Formula & Symmetry & Theory & E$_f$ [eV per atom] \\
\hline
Sr$_2$AgAs & #166 & DFT-PBEsol & -0.63 \\